Cu3Ag6Pd3Sn4 in Cm by DFT (PBEsol) -> volume 16.4 Å^3/atom
CsLi2BaBr5 in P4/mmm, Rb substituting for Ba, 1 in 4 by hybrid DFT (HSE06) (remark: doubtful: it includes the strain energy of another functional's geometry) -> substitution energy 4.89 eV
hexagonal K3Bi in P6_3/mmc, tin-on-bismuth substitution, 1 out of 6 by DFT (r2SCAN) (remark: doubtful) -> largest atomic spin magnetic moment 0.516 Bohr magnetons
Cs2K2CdP2 in R-3m by hybrid DFT (HSE06) -> calculated largest eigenvalue gap in the neighborhood of the Fermi level 1.323 eV, calculated energy separation between the highest filled and lowest empty states 1.323 eV
La2Pt6Zn in P-3m1 by DFT (r2SCAN) -> formation energy -0.98 eV per atom
Mg3Y3CuGe2 in P-62m, neutral H interstitial, 27-atom cell, from the pure elements by r2SCAN+D3(BJ)-ATM -> formation energy -0.30 eV
Cu3Sn in P6_3/mmc, manganese-on-copper substitution, with 5.56% manganese by hybrid DFT (HSE06) -> average DOS within approximately ±0.4 eV of the Fermi level 0.233 states/eV per atom, spin polarisation of the electronic states near the Fermi level 1.02 %, total spin moment per cell 4.213 Bohr magnetons, largest atomic spin magnetic moment 4.312 Bohr magnetons
Hf3ZrS7Se in Pm, neutral vacant sulfur site (site 4 of 7), 24-atom supercell, elemental reference states by rVV10 (remark: doubtful) -> formation energy 4.29 eV
MnSeTe in P3m1, sheet, 1 layer by r2SCAN+rVV10 (remark: doubtful) -> E_vac − E_F 4.79 eV
(10-10) IrCu3 surface in P6_3/mmc, 13.4 Å thin film by r2SCAN+D3(BJ) -> specific surface energy 2.66 J m-2
(100) ordered Ga0.7Al0.3 surface in C2/m, 14.8 Å thin film by DFT (PBEsol) -> mean NN distance 2.697 Å, geometric slab thickness excluding atomic radii 13.71 Å, shortest interatomic distance 2.635 Å
Ag2Au6Sn in Imm2 by HSE12s -> calculated band gap E_g 0.00 eV
Ag7Cu2 in C2/m, neutral vacant silver site (site 4 of 4), periodic cell with 27 atoms by OFR2 -> average DOS within approximately ±0.4 eV of the Fermi level 0.269 states/eV per atom
(001) RbHgBr3 surface in C2/m, 5.1 Å thin film by hybrid DFT (HSE06) -> specific surface energy 0.04 J m-2
Mg2Pt9Ag in P4/mmm by DFT (r2SCAN) -> cell length a 3.937 Å, lattice parameter c 11.86 Å
In4GaAsSb4 in I-4m2 by DFT (PBEsol) (remark: without LO-TO splitting) -> maximum zone-center phonon frequency (no LO-TO splitting) 206 cm^-1
V2Mo2Si7Ge in Cm by DFT (PBEsol) -> formation energy -0.52 eV per atom
Sc4InGaN6 in Pmm2 by hybrid DFT (HSE06) -> calculated largest eigenvalue gap in the neighborhood of the Fermi level 1.845 eV, calculated energy separation between the highest filled and lowest empty states 1.845 eV
HfCo4As2 in P42/mnm, Ga substituting for As, 1 in 8 by DFT (r2SCAN) -> average DOS within approximately ±0.4 eV of the Fermi level 0.608 states/eV per atom, spin polarisation of the electronic states near the Fermi level -37.34 %, total spin moment per cell 22.67 Bohr magnetons, largest atomic spin magnetic moment 1.547 Bohr magnetons
(010) ordered Ta0.5Nb0.5Mo surface in Cmm2, 9.2 Å thin film by DFT (r2SCAN) -> mean NN distance 2.719 Å, geometric slab thickness excluding atomic radii 6.947 Å, shortest interatomic distance 2.687 Å
(110) ScPdIn2 surface in C2/m, 4.5 Å thin film by DFT (PBEsol) -> specific surface energy 1.13 J m-2
cubic SrTiO3, palladium-on-titanium substitution, 1 out of 8 by hybrid DFT (HSE06) -> calculated largest eigenvalue gap in the neighborhood of the Fermi level 2.401 eV, calculated energy separation between the highest filled and lowest empty states 2.401 eV [expt.: undoped SrTiO3 (cubic perovskite, Pm-3m): band gap 3.2 eV]
LaPdGa2Al4 in P4/mmm by DFT (PBEsol) -> average DOS within approximately ±0.4 eV of the Fermi level 0.241 states/eV per atom
W2SnS4Se2 in P1, tellurium-on-sulfur substitution (site 4 of 4), 1 out of 16 by DD-r2SCANH -> calculated largest eigenvalue gap in the neighborhood of the Fermi level 0.657 eV, calculated energy separation between the highest filled and lowest empty states 0.657 eV